DFT results

## LaNbO4 (I41/a), Re substituting for Nb, 1 in 8
SCAN+rVV10 results
remark: doubtful: it includes the strain energy of another functional's geometry
substitution energy: 6.15 eV

## monoclinic CuScBaTe3(110) surface (P21/m, monoclinic), film 7.6 angstroms in thickness
HISS+SOC results
ionization energy: 4.64 eV

## Sr2Zr3O8 (C2/m)
SCAN0 results
calculated widest gap near the Fermi level: 6.607 eV
calculated gap between filled and empty levels: 6.607 eV

## orthorhombic La2Mg(001) surface (Cmcm, orthorhombic), film 11.4 angstroms in thickness
PBEsol+D3(BJ) results
remark: doubtful: the cells may differ in a second way, such as a distortion that only some of them made, so their differences needn't come from the stated change
work function: 3.19 eV

## PdTe2 (P-3m1), Fe substituting for Pd, 1 in 9
HISS results
density of states within about 0.4 eV of the Fermi level: 0.303 states/eV per atom

## Ta6Al7 (R-3m)
PET-OMat-S (machine-learned potential) results
remark: without LO-TO splitting
top optical phonon: 509 cm-1

## monoclinic Sn4S4Se3Te (Cm, monoclinic), gallium replacing tin (GaSn) (site 3 of 3), sublattice concentration 1/8
HSE06 results
remark: doubtful: it includes the strain energy of another functional's geometry
substitution energy: 0.55 eV

## LiGdO2 (Pnma), (100) surface, 11.3 Å film
r²SCAN results
electron affinity: 2.18 eV

## rhombohedral Co3RuGe3Si (R3, rhombohedral), neutral silicon antisite on the ruthenium site (SiRu), 32-atom cell, μ_i = μ_i(pure element)
BEEF-vdW results
remark: doubtful: it includes the strain energy of another functional's geometry
defect formation energy: 2.54 eV

## triclinic Hg3Cs2Ge2S8(110) surface (P-1, triclinic), film 8.0 angstroms in thickness
HSE06 results
electron affinity: 3.30 eV

## tetragonal GeSi4 (I41/a, tetragonal), neutral germanium monovacancy (VGe), in the silicon-rich limit, using a cell of 40 atoms
LDA results
remark: doubtful: it includes the strain energy of another functional's geometry
defect formation energy: 4.00 eV

## trigonal La2Sr(10-11) surface (P-3m1, trigonal), film 12.4 angstroms in thickness
r2SCAN+D4 results
work function: 2.66 eV